At the r2SCAN+rVV10 level, LaNbO4(22-1) on a NaLuS2(0001) substrate shows an interface separation energy of 0.459 J/m², a minimum atom–atom distance between film and substrate of 2.20 Å and an interface dipole barrier of 1.10 eV.
According to r2SCAN+rVV10, Nb(100) on a Pd(111) substrate, lattice match 2 has an interface separation energy of 4.76 J/m², a minimum atom–atom distance between film and substrate of 2.51 Å and a contact potential difference of -1.69 eV.
At the r2SCAN+rVV10 level, P63mc GaN(11-20) on Pmc21 InGaN2(010) [wurtzite (10-10)] shows an interface separation energy of 1.98 J/m², a minimum atom–atom distance between film and substrate of 1.54 Å and an interface dipole barrier of -0.269 eV.
According to r2SCAN+rVV10, NaInSe2(10-14) on a CaS(100) substrate has an interface separation energy of 0.911 J/m², a minimum atom–atom distance between film and substrate of 2.79 Å and an interface dipole barrier of 0.830 eV.
According to r2SCAN+rVV10, tetragonal YSi2(101) on a Tl2BeF4(001) substrate (remark: this method failed a lab check: work of separation) has an interface separation energy of 1.17 J/m².
According to r2SCAN+rVV10, Pbcn Mo2C(010) on P4/mmm FePt(101) has an interface separation energy of 4.18 J/m², a minimum atom–atom distance between film and substrate of 1.98 Å and a contact potential difference of -0.323 eV.
At the r2SCAN+rVV10 level, TiN(001)/LiF(001) (remark: this method failed a lab check: a work of adhesion's change between two substrates) shows a work of interfacial separation per unit area of 0.440 J/m², a W_adh (upper limit 2 × metal surface energy) of 0.443 J/m² and a contact angle of 139 deg.
According to r2SCAN+rVV10, Fm-3m ZrB12(100) on Fm-3m Cu(100), fit 4 has an interface separation energy of 2.88 J/m², a minimum atom–atom distance between film and substrate of 2.18 Å and a contact potential difference of -0.648 eV.
At the r2SCAN+rVV10 level, Fm-3m Rh(110) on Cmcm Ta3N5(001), fit 2 (remark: this method failed a lab check: work of separation) shows an interface separation energy of 3.21 J/m².
According to r2SCAN+rVV10, cubic LaAlO3(110) on a rhombohedral GeTe(11-20) substrate has an interface separation energy of 0.529 J/m², a minimum atom–atom distance between film and substrate of 1.92 Å and an interface dipole barrier of -0.805 eV.
According to r2SCAN+rVV10, bcc W(111) on an AlTi4N3(0001) substrate has an interface separation energy of 4.62 J/m², a minimum atom–atom distance between film and substrate of 2.48 Å and a contact potential difference of -0.626 eV.
At the r2SCAN+rVV10 level, Ti2AlN(0001) on a hexagonal CdSe(0001)B substrate, lattice match 2 (remark: this method failed a lab check: work of separation) shows an interface separation energy of 3.28 J/m².
According to r2SCAN+rVV10, I4/mmm In(110) on P63/mmc Tc(0001) has an interface separation energy of 2.64 J/m², a minimum atom–atom distance between film and substrate of 2.78 Å and a contact potential difference of -0.659 eV.
At the r2SCAN+rVV10 level, HfS3(001) on a Bi2SiO5(100) substrate shows an interface separation energy of 0.277 J/m², a minimum atom–atom distance between film and substrate of 2.98 Å and an interface dipole barrier of -0.204 eV.
According to r2SCAN+rVV10, ScAl3(100) on a LaNbO4(010) substrate (remark: this method failed a lab check: work of separation) has an interface separation energy of 1.16 J/m².
According to r2SCAN+rVV10, cubic La2O3(110) on a cubic PbTiO3(110) substrate has an interface separation energy of 1.54 J/m², a minimum atom–atom distance between film and substrate of 2.32 Å and an interface dipole barrier of -2.26 eV.